We ran PBEsol on HSE06 geometries on Al-site Ca complexed with O-site F in α-aluminium oxide (charge -1, spin 1/2, about C1 symmetry, nucleus: Al with 5 O at 1.83 to 2.03 Å, with the most spin) (remark: this charge is never the stable one; the isotropic part lacks core polarization) and found that its isotropic hyperfine parameter a for ²⁷Al is 718 MHz and its ²⁷Al dipolar hyperfine coupling b (A∥ = a_iso + 2b) is 25.1 MHz.